| Formula | Symmetry | Case | Theory | Result |
|---|---|---|---|---|
| YScInN3 | I4mm | - | PBE | lowest zone-centre optic mode frequency (negative when imaginary) 96.83 cm^-1 |
| GaK₂BO₄ | F4̄3m | 7.5 GPa | r²SCAN | lowest zone-centre optic mode frequency (negative when imaginary) -245.4 cm^-1 |
| Zn₂SeTe | P3m1 | under uniaxial strain of +2% in the [0001] direction | Stillinger-Weber (force field) | lowest zone-centre optic mode frequency (negative when imaginary) 75.82 cm^-1 |
| HfSiC₂ | P6₃mc | - | PBE | lowest zone-centre optic mode frequency (negative when imaginary) 20.68 cm^-1 |
| VAlCu₄O₈ | P2/m | - | SevenNet-l3i5 (machine-learned potential) | lowest zone-centre optic mode frequency (negative when imaginary) -175.2 cm^-1 |
| KZnLaH6 | P3m1 | - | r²SCAN+D3(BJ)-ATM | lowest zone-centre optic mode frequency (negative when imaginary) 112.4 cm^-1; direction-averaged optical dielectric constant 5.954 |
| anatase titanium dioxide | I4₁/amd | under uniaxial strain of -1% in the [110] direction | Buckingham (force field) | lowest zone-centre optic mode frequency (negative when imaginary) 218.3 cm^-1 |
| ScAlN2 | P3m1 | on the lattice of GaAlN2 | PBEsol | lowest zone-centre optic mode frequency (negative when imaginary) 176.3 cm^-1; direction-averaged optical dielectric constant 5.935; n_avg (long-wavelength limit, mean over directions) 2.436; birefringence n_∥ − n_⊥ relative to the optic axis -0.039 |